DFT results

Task: estimate the HSE06-D3(BJ)//r2SCAN+rVV10 result for the etch step (*N)2GeF2 + HF(g) + H2O(g) → (*N)GeF3···*NH + H2O(g) (HF adding across the Ge-N back bond, with H2O as the proton's relay; once the site has reacted with 1 HF; Ge in place of the reacting Si atom; the site also has a dative bond to *NH2) on β-Si3N4(0001) with NH2 and NH coverages of 6.0 and 6.0 nm⁻² (supercell cross-section 1.50 nm²) (remark: r2SCAN+rVV10 missed its lab check on barriers).
Answer: transition-state energy (relative to the separated reactants) -0.32 eV and reverse barrier (from the adsorbed products) 0.64 eV